| compound | case | functional | remark | activation energy [eV] | reverse activation barrier relative to the adsorbed products [eV] |
|---|---|---|---|---|---|
| SiO2(101) (α-cristobalite) with 4.9 F nm⁻² | etch step (*O)SiF3 + *Si-F → *O-*Si + SiF4(g) (SiF4 leaving, with a neighbour's F; once the site has reacted with 2 HF), simulation cell with a 1.63 nm² cross-section parallel to the surface | r2SCAN+rVV10 | this method missed its lab check on barriers; a lower path may exist | 3.03 | 0.36 |